{"compound": "WMo₃", "space_group": "P2/m, monoclinic", "system": "uniaxial strain ∥ [001]: -2.4%", "method": "SevenNet-l3i5 (machine-learned potential)", "volume [Å³/atom]": 15.9}
{"compound": "GaY₂BN₄", "space_group": "Pmm2, orthorhombic", "method": "rev-vdW-DF2", "volume [Å³/atom]": 13.1}
{"compound": "hafnium titanate", "space_group": "I4̄m2, tetragonal", "method": "DFT (LDA)", "volume [Å³/atom]": 12.3}
{"compound": "GeSb₂Se₂Te₂", "space_group": "R3̄m, rhombohedral", "method": "DFT (PBEsol)", "volume [Å³/atom]": 26.0}